Computed values

HSE predicts that a Cr_Al center in NiAs-type AlAs (1 in 18) has a DOS within ~0.4 eV of E_F of 0.137 states/eV per atom, a spin polarisation near the Fermi level of 5.19 %, a total spin moment per cell of 2.864 μ_B and a maximum local spin moment of 3.262 μ_B.

GGA-PBEsol gives Pd13Si2 (P-1) a DOS within ~0.4 eV of E_F of 0.866 states/eV per atom, an arithmetic mean of the Voigt and Reuss shear moduli of 42.47 GPa, a Young's modulus (Voigt–Reuss–Hill average) of 118.5 GPa, a ν_H of 0.396, a longitudinal sound velocity v_l (polycrystalline) of 4.700 km s⁻¹ and a polycrystalline transverse sound velocity of 1.953 km s⁻¹.

HSE12 predicts that Cd substituting for Au in Ca4AuAg2In (R-3m) (1 in 4) has a DOS within ~0.4 eV of E_F of 0.416 states/eV per atom.

HSE12 gives Ba4Pd3Cu (Pmm2) a DOS within ~0.4 eV of E_F of 0.387 states/eV per atom.

r²SCAN+D3(BJ) gives Y substituting for La (17-fold site) in La3Ru2Zn9 (C2/m) (1 in 6) a DOS within ~0.4 eV of E_F of 0.588 states/eV per atom.

HISS gives a neutral Hf vacancy (11-fold site) in Hf6NiTe2 (P31m) (27-atom cell) a DOS within ~0.4 eV of E_F of 0.453 states/eV per atom.

r²SCAN predicts that a neutral Pt-on-Pd antisite in FePtPd2Ni4 (Pmmm) (32-atom cell) has a DOS within ~0.4 eV of E_F of 0.910 states/eV per atom, a spin polarisation near the Fermi level of -61.24 %, a total spin moment per cell of 29.23 μ_B and a maximum local spin moment of 3.250 μ_B.

SOGGA predicts that a Li_Zn center in YCuZn (P31m) (1 in 9) has a DOS within ~0.4 eV of E_F of 0.719 states/eV per atom.

GAM gives a Ga_Co center (next to 6 Co and 6 Cu) in Co2Pt3Cu3 (R3m) (25% Ga) a DOS within ~0.4 eV of E_F of 0.836 states/eV per atom, a spin polarisation near the Fermi level of -38.77 %, a total spin moment per cell of 6.924 μ_B and a maximum local spin moment of 1.994 μ_B.

r²SCAN gives Ti6PtGe2 (P-62m) a DOS within ~0.4 eV of E_F of 0.924 states/eV per atom.

HSE gives a Sn_Sb center in Au2Sb (P6_3/mmc) (1 in 8) a DOS within ~0.4 eV of E_F of 0.322 states/eV per atom.

r²SCAN predicts that Sr2RhAgN (P4/mmm) has a DOS within ~0.4 eV of E_F of 0.378 states/eV per atom, an arithmetic mean of the Voigt and Reuss shear moduli of 35.36 GPa, a Young's modulus (Voigt–Reuss–Hill average) of 90.64 GPa, a single-crystal elastic constant C11 of 109.3 GPa, a single-crystal elastic constant C12 of 22.42 GPa and a single-crystal elastic constant C13 of 35.85 GPa.

HISS predicts that Nb3W2Mo2 (Fmmm) has a DOS within ~0.4 eV of E_F of 0.532 states/eV per atom.

vdW-DF2 predicts that Ag substituting for Cu in Ba2IrCuO6 (Fm-3m) (1 in 4) has a DOS within ~0.4 eV of E_F of 0.688 states/eV per atom, a spin polarisation near the Fermi level of 8.63 %, a total spin moment per cell of 10.45 μ_B and a maximum local spin moment of 1.300 μ_B.

GGA-PBEsol gives a Zr_V center (next to 1 Rh and 13 V) in V7Rh (I4/mmm) (1 in 28) a DOS within ~0.4 eV of E_F of 1.022 states/eV per atom.

HSE gives Fe6Ga2Al (C2/m) a DOS within ~0.4 eV of E_F of 0.251 states/eV per atom, a spin polarisation near the Fermi level of -22.60 % and a maximum local spin moment of 2.914 μ_B.

HSE gives Sn3Ge3Si8 (P1) a DOS within ~0.4 eV of E_F of 0.019 states/eV per atom.

HSE gives Zr3PdHg4 (I4/mmm) a DOS within ~0.4 eV of E_F of 0.633 states/eV per atom.

optB88-vdW predicts that Ta4NbAu (Amm2) has a DOS within ~0.4 eV of E_F of 0.889 states/eV per atom.

r²SCAN+SOC gives a neutral Ag vacancy (5-fold site) in LaAg2Al2 (P4/nmm) (40-atom cell) a DOS within ~0.4 eV of E_F of 0.549 states/eV per atom.

GGA-PBEsol gives a V_O[0] center (site 1 of 4) in Hf3WO8 (P2) (24-atom cell) a DOS within ~0.4 eV of E_F of 0.392 states/eV per atom.

GGA-PBEsol predicts that ordered Hf2Sb0.25As0.75 (Amm2) has a DOS within ~0.4 eV of E_F of 0.564 states/eV per atom and a mixing energy relative to Hf2As and Hf2Sb in the I4/mmm structure of 21.93 meV/atom.

rev-vdW-DF2 predicts that a P_C center (next to 3 Hf, 2 Nb and 1 Ta) in Hf3Ta2NbC6 (P-1) (1 in 12) has a DOS within ~0.4 eV of E_F of 0.299 states/eV per atom.

r²SCAN+SOC predicts that a neutral Sc vacancy (9-fold site) in Sc5Rh2Au (Fmmm) (32-atom cell) has a DOS within ~0.4 eV of E_F of 0.813 states/eV per atom.